bare W(110) surface, tetrakis(dimethylamido)molybdenum adsorbed on a full inhibitor layer of aniline (bound by aniline → C6H6N* + ½ H2; 2.7 per nm²), less one molecule per cell,, 1.48 nm² cell, gas at 10 Pa by transition-state theory on r2SCAN+rVV10 (remark: not checked against measurements; its electronic state is in doubt; with estimated vibrations) -> log10 of the fractional coverage of physisorbed or chemisorbed intact molecules in equilibrium with the gas at 250 °C, not counting reactions -6.5